Calculated properties

formula, space group, functional, formation enthalpy [eV per atom], observed
CsAgBr2, P3221, r2SCAN+rVV10, -1.20, -
LaLuY2O6, R3, HSE06 hybrid DFT, -3.61, -
LuTiSi, P4/nmm, r2SCAN meta-GGA, -0.73, -
Ti2Co, Fd-3m, r2SCAN meta-GGA, -0.21, -
TlBa2TaO6, I4/m, r2SCAN meta-GGA, -2.68, -
Li3Mn2Sc3O8, P3m1, r2SCAN+U, -2.93, -
YTiSb, I4/mmm, DFT (PBE), -0.74, -
PO2Cl3, P21, r2SCAN+D4, -1.07, -
ordered MnRh2Se1.5S2.5, Cm, r2SCAN meta-GGA, -0.71, -
P8O17, P1, r2SCAN+D4, -1.98, -
LuY2O4F, R-3m, HSE06 hybrid DFT, -3.67, -
CsY2F7, Cmmm, r2SCAN meta-GGA, -4.13, -
(CH6N3)(BF4), R3m, r2SCAN+rVV10, -1.35, -
RbLa3O5, R3m, r2SCAN meta-GGA, -3.25, -
rubidium tetrafluoroaluminate (RbAlF4), P4/mmm, r2SCAN meta-GGA, -3.65, -
Ir2MnGe, I4/mmm, r2SCAN meta-GGA, -0.33, -
RbAlW2O8, P-1, PBE0, -2.40, -
KPaF6, P-31c, r2SCAN meta-GGA, -3.83, -
KAlS2, P212121, HSEsol, -1.41, -
CeWC2, Pnma, r2SCAN meta-GGA, -0.35, -
CdI2-type hafnium diselenide, -, r2SCAN meta-GGA, -1.55, -
CaMnO2, Fd-3m, r2SCAN+rVV10, -2.57, -
Ni2MnSe3, P63/mmc, r2SCAN+rVV10, -0.55, -
platinum monoboride (PtB), R-3m, DFT (PBE), -0.18, -
Sr4ScSbS4, I4/m, vdW-DF3-opt2, -1.93, -
Na2MgSe2, Pbcn, r2SCAN+rVV10, -1.33, -
CsCr2OS2, Pmma, r2SCAN meta-GGA, -1.48, -
copper gallium diselenide (CuGaSe2), Pmc21, HSE06 hybrid DFT, -0.62, CuGaSe2 (I-42d): formation enthalpy = -316.6 kJ/mol
Sr2NiPoO6, C2/m, r2SCAN+U, -1.99, -
Zr4CoBe, I422, r2SCAN meta-GGA, -0.09, -
Na2MgSnS4, P2/m, r2SCAN meta-GGA, -1.19, -
MgRhGa, P4/nmm, DFT (PBEsol), -0.52, -